{"compound": "tetragonal BeCdSn2P4", "space_group": "I-4", "method": "hybrid DFT (HSE06)", "calculated Eg (direct) [eV]": 1.62, "calculated Eg (with SOC) [eV]": 1.57}